DFT results

SnP2Se6 (R3) by hybrid DFT (HSE06) => HSE06 hole complexity factor 5.4, m_h* in the lightest direction (HSE06) 0.65 m_0, smallest HSE06-calculated vertical energy distance from the hole band to the next band near the VB edge 0.15 eV, assured valence-band Fermi surface complexity factor N_v*K* from HSE06 5.4, assured m*_DOS,h (HSE06) 2.96 m_0
PrScO3 (Pnma) by PBEsol, with the gap widened to HSE06's (remark: 4f levels left out) => high-frequency dielectric constant with the band gap corrected to the HSE06 value 4.3, static dielectric constant ε_0 with a scissor correction to the HSE06 gap 28.1
tin sesquisulfide (P3̄m1) by optB86b-vdW => enthalpy of formation -0.4 eV/atom; vs experimental value: Sn2S3 (orthorhombic, Pnma): formation enthalpy -263.6 kJ/mol (298 K)
Pt₂CuS₄ (P2/m) by HSE06+D3 => enthalpy of formation -0.4 eV/atom